Calculated properties

r2SCAN gives F in an interstitial position (F_{i}) in GaInO2 (R-3m) (remark: with one O atom pushed out of its site) a volume that one added F atom takes up of 15.6 Å³.